First-principles data

| compound | symmetry | theory | remark | energy relative to the composition-weighted average of NiCo2Si2 and NiRu2Si2 in their Pmma forms [meV atom⁻¹] |
|---|---|---|---|---|
| orthorhombic RuCoNiSi2 | Pmma, #51 | MACE-MPA-0 (machine-learned potential) | doubtful: the cell and its end members may not have kept one structure | 6.522 |